amorphous titanium barium niobium oxide (Ti0.38Ba0.31Nb0.31O1.845) was studied in r2SCAN+rVV10 (remark: a learned potential made the glass), where its density ρ equals 4.586 g/cm³, its E equals 61.148 GPa, its ⟨CN_cation⟩ equals 6.236, its bond length (mean) equals 2.289 Å and its formation energy equals -3.217 eV atom⁻¹.

amorphous Si42Al40Zr18 oxide was studied in r2SCAN+rVV10 (remark: a learned potential made the glass), where its vibrational specific heat (harmonic, T = 500 K) equals 0.844 J/g·K and its vibrational specific heat (harmonic, T = 600 K) equals 0.891 J/g·K.

Within r2SCAN+rVV10, amorphous Si0.922N0.078:H (10 at.% H, ρ = 2.344 g/cm³) (remark: a learned potential made the glass) is found to have an E of 109.387 GPa, a bond length (mean) of 2.281 Å, a formation energy of 0.138 eV atom⁻¹ and a P of 1.536 GPa.

Within r2SCAN+rVV10, amorphous zirconium aluminum silicon oxide (Zr0.74Al0.18Si0.08O1.91) (remark: a learned potential made the glass) is found to have a density ρ of 4.911 g/cm³, an E of 141.240 GPa, a ⟨CN_cation⟩ of 5.966, a bond length (mean) of 2.065 Å and a formation energy of -3.524 eV atom⁻¹.